First-principles data

We ran MACE-MPA-0 (machine-learned potential) on orthorhombic Ag₂SeSiTe₂ [Cmc2₁] and found that its isotropic shear modulus μ (Hill approximation) is 11.14 GPa, its polycrystalline Young's modulus (Hill) is 30.34 GPa, its Poisson's ratio (Voigt–Reuss–Hill average) is 0.362, its longitudinal sound velocity vl (polycrystalline) is 3.084 km/s, its S-wave velocity of the polycrystalline material is 1.435 km/s and its elastic Debye temperature θD is 155.6 K. We ran r2SCAN meta-GGA on the (110) surface of Nb2CrRuN2 [P4mm] (8.5 Å film) and found that its theoretical energy band gap is 0.00 eV. When the (11-20) surface of Ca2Ni3CuSi2 [P3m1] (6.0 Å film) is calculated with r2SCAN meta-GGA, the density of states within about 0.2 eV of the Fermi energy is 0.572 states/eV per atom. We ran GGA-PBEsol on the rhombohedral CInZr₆ (11-20) surface [R-3] (4.3 Å thick layer) and found that its WF is 3.44 eV. When the orthorhombic AuIn₄PdSr₂ (010) surface [Amm2] (6.8 Å thick layer) is calculated with rev-vdW-DF2, the WF is 3.56 eV. We ran GGA-PBEsol on a neutral Al interstitial in HfPdSi [Pnma] (24-atom cell) and found that its theoretical energy separation between the highest filled and lowest empty states is 0.000 eV. When Ni2MoGe3 [Pmc21] is calculated with HSE06 hybrid DFT (remark: doubtful: it includes the strain energy of another functional's geometry), the E_f is -0.28 eV atom⁻¹. When monoclinic Mo₃NbS₇Se [Pm] is calculated with vdW-DF-cx (remark: doubtful), the density of states within about 0.4 eV of the Fermi energy is 0.277 states/eV per atom. We ran GGA-PBEsol on a neutral vacancy on the Hf sublattice (V_Hf) in trigonal Ba₃Hf₂MnO₉ [P-3m1] (pure-element reservoirs, 30-atom supercell) (remark: doubtful) and found that its ΔEf is 14.00 eV. When tetragonal Fe₂NbV [P4/mmm] is calculated with r2SCAN+rVV10 (remark: doubtful), the density of states within about 0.4 eV of the Fermi energy is 0.816 states/eV per atom, the degree of spin polarisation around EF is 17.05 % and the highest spin magnetic moment among all atomic sites is 2.294 μ_B. We ran DFT-LDA on a sheet of rhombohedral CrCl3 [R-3] (1 layer) and found that its highest spin magnetic moment among all atomic sites is 2.696 μ_B. When a neutral vacancy on the Na sublattice (V_Na) (site 3 of 4) in monoclinic MgNa₄Se₆Si₂ [C2] (pure-element reservoirs, 26-atom supercell) is calculated with DFT-LDA (remark: doubtful: it includes the strain energy of another functional's geometry), the ΔEf is 3.08 eV. We ran r2SCAN meta-GGA on a neutral vacancy on the Ca sublattice (V_Ca) in tetragonal BaBiCaCuO₅ [P4mm] (36 atoms per supercell) and found that its mean radial displacement of the defect's first coordination shell (positive outward) is 0.242 angstrom and its largest displacement magnitude among host-lattice atoms is 0.330 angstrom. We ran HISS on the tetragonal Al₄CuMo (101) surface [P4/mmm] (16.9 Å thick layer) (remark: doubtful: it includes the strain energy of another functional's geometry) and found that its surface energy σ is 1.42 J m⁻². When a neutral vacancy on the N sublattice (V_N) (site 5 of 7) in monoclinic Al₃Ga₄N₇ [Cm] (pure-element reservoirs, 28-atom supercell) is calculated with GGA-PBEsol, the ΔEf is 4.07 eV. When a (110) surface slab of In₄MgSr₅ (about 9 Å thick, with mercury in place of the outermost indium) is calculated with GGA-PBEsol, the WF is 2.85 eV. When a vanadium-on-Nb substitution in tetragonal InNb₂ [I4/mmm] (site fraction 1/18) is calculated with r2SCAN+rVV10, the density of states within about 0.4 eV of the Fermi energy is 0.809 states/eV per atom. We ran LAK on monoclinic GeO₄Si [Pc] (remark: doubtful: it includes the strain energy of another functional's geometry) and found that its E_f is -2.45 eV atom⁻¹. When CaFeCoC2 [I-4m2] is calculated with WC, the density of states within about 0.4 eV of the Fermi energy is 0.417 states/eV per atom. When a Mo-on-Ta substitution (Mo_Ta) in cubic Al₂CTa₃ [P4₁32] (site fraction 1/12) is calculated with DFT-LDA (remark: doubtful: it includes the strain energy of another functional's geometry), the substitutional energy is 0.50 eV. When the hexagonal PoZr (10-10) surface [P6₃/mmc] (6.5 Å thick layer) is calculated with r2SCAN meta-GGA, the WF is 3.64 eV. We ran HSE12 on the monoclinic CdHgTe₄Zn₂ (010) surface [Cm] (6.6 Å thick layer) and found that its theoretical energy band gap is 2.69 eV. We ran PET-OMAD-S (machine-learned potential) on orthorhombic Pt₃ScZn₃Zr₂ [Amm2] and found that its isotropic shear modulus μ (Hill approximation) is 48.39 GPa, its polycrystalline Young's modulus (Hill) is 130.2 GPa, its largest normal-mode wavenumber at the simulation cell's Brillouin-zone center is 229.3 cm⁻¹, its ScPtZn–ZrPtZn mixing energy (P-62m endmembers as reference) is 1.787 meV per atom, its Poisson's ratio (Voigt–Reuss–Hill average) is 0.346 and its longitudinal sound velocity vl (polycrystalline) is 4.318 km/s. When a vanadium-on-Mo substitution in 2H-MoTe₂ [P6₃/mmc] (site fraction 1/8) is calculated with HSE06 hybrid DFT (remark: doubtful: it includes the strain energy of another functional's geometry), the substitutional energy is 0.04 eV. When the trigonal Ce₂N₂Se (11-20) surface [P-3m1] (7.8 Å thick layer) is calculated with HSE12, the ionization potential is 4.96 eV. We ran HSE06 hybrid DFT on a Se-on-Cl substitution (Se_Cl) (next to 1 V) in orthorhombic Cl₃FK₂V [Immm] (site fraction 1/15) (remark: not the ground state) and found that its theoretical largest spacing between adjacent energy levels near the Fermi level is 1.933 eV, its theoretical energy separation between the highest filled and lowest empty states is 1.933 eV, its cell spin magnetic moment is 14 μ_B and its highest spin magnetic moment among all atomic sites is 2.397 μ_B. We ran MACE-MPA-0 (machine-learned potential) on hexagonal Co₃Pd₂ [P6₃/mmc] and found that its bulk modulus B0 is 174 GPa. We ran GGA-PBEsol on a (110) surface slab of Ag₃BaY₂ (around 8 Å in thickness, indices relative to the ordered structure's axes, outermost Ba exchanged for Ca) and found that its density of states within about 0.2 eV of the Fermi energy is 0.955 states/eV per atom. We ran N12 on the monoclinic Ni₂Pt (100) surface [C2/m] (15.4 Å thick layer) and found that its WF is 4.51 eV. We ran r2SCAN meta-GGA on a (110) surface slab of MoNb₈ (about 14 Å thick, with tantalum in place of the outermost niobium) and found that its density of states within about 0.2 eV of the Fermi energy is 1.283 states/eV per atom. When a neutral Al-on-Co antisite (Al_Co) in monoclinic AlCo₂Cu₁₂Pt [C2/m] (32 atoms per supercell) is calculated with r2SCAN meta-GGA, the density of states within about 0.4 eV of the Fermi energy is 0.339 states/eV per atom, the degree of spin polarisation around EF is -13.91 %, the cell spin magnetic moment is 5.661 μ_B and the highest spin magnetic moment among all atomic sites is 1.924 μ_B. We ran MACE-MPA-0+D3(BJ) (machine-learned potential) on a neutral Ba interstitial (Baᵢ) in monoclinic Ba₆PtS₅ [C2/m] (pure-element reservoirs, 36-atom supercell) and found that its ΔEf is 2.76 eV.